r²SCAN with HSE06 band edges gives Sn on an InAlAs<sub>2</sub>(110) substrate (remark: this method failed a lab check: a barrier's change between two contacts on one III–V crystal; this method failed a lab check: a barrier's change between two nitrides or other such compounds on Si or Ge) an n-SBH of 0.560 eV and a p-SBH of 0.800 eV.
r²SCAN with HSE06 band edges predicts that MoSi<sub>2</sub> on a Ge(111) substrate has an n-SBH of 0.723 eV and a p-SBH of -0.0702 eV.
r²SCAN+rVV10 with HSE06 band edges gives Fm-3m HoTe(100) on I-4 ZnIn2Te4(100) (remark: this method failed a lab check: a barrier's change between two metals on one substrate; 4f levels left out) an n-SBH of 0.327 eV and a p-SBH of 1.12 eV.
r²SCAN+rVV10 with HSE06 band edges gives NbB<sub>2</sub>(10-11)/SnF<sub>3</sub>(110) (remark: this method failed a lab check: a barrier's change between two metals on one substrate) an n-SBH of 2.39 eV and a p-SBH of 1.58 eV.
r²SCAN+rVV10 with HSE06 band edges predicts that Au(111)/monoclinic BiVO<sub>4</sub>(110) (remark: this method failed a lab check: a barrier's change between two metals on one substrate) has an n-SBH of 1.12 eV and a p-SBH of 2.02 eV.
r²SCAN with hybrid band edges predicts that an a-Ba<sub>2</sub>Y<sub>2</sub>O<sub>5</sub> gate dielectric on GaN (remark: a learned potential made the glass; this method failed a lab check: barrier for electrons) has a conduction-edge offset (Ba<sub>2</sub>Y<sub>2</sub>O<sub>5</sub> minus GaN) of 1.10 eV.
r²SCAN+rVV10 with HSE06 band edges predicts that BaNbO<sub>3</sub>(100)/ZnRh<sub>2</sub>O<sub>4</sub>(100) (remark: this method failed a lab check: a barrier's change between two metals on one substrate) has an n-SBH of 0.849 eV and a p-SBH of 2.09 eV.
r²SCAN+rVV10 with HSE06 band edges predicts that Ni<sub>3</sub>S<sub>2</sub>(01-12)/Li<sub>2</sub>CN<sub>2</sub>(101) (remark: this method failed a lab check: a barrier's change between two metals on one substrate) has an n-SBH of 3.20 eV and a p-SBH of 1.71 eV.
r²SCAN with HSE06 band edges predicts that Ni on an AlGaAs<sub>2</sub>(001) substrate (remark: this method failed a lab check: a barrier's change between two contacts on one III–V crystal; this method failed a lab check: a barrier's change between two nitrides or other such compounds on Si or Ge) has an n-SBH of 0.957 eV and a p-SBH of 0.782 eV.
r²SCAN+rVV10 with HSE06 band edges gives Fm-3m Ag(100) on Cmc21 Y3GaO6(110) (remark: this method failed a lab check: a barrier's change between two metals on one substrate) an n-SBH of 2.15 eV and a p-SBH of 3.29 eV.
r²SCAN with HSE06 band edges gives ScSi on a Si(001) substrate (remark: this method failed a lab check: a barrier's change on adding atoms) an n-SBH of 0.264 eV and a p-SBH of 0.855 eV.
r²SCAN+rVV10 with HSE06 band edges gives VRh<sub>3</sub>(110)/InNbO<sub>4</sub>(110) (remark: this method failed a lab check: a barrier's change between two metals on one substrate) an n-SBH of 1.38 eV and a p-SBH of 3.49 eV.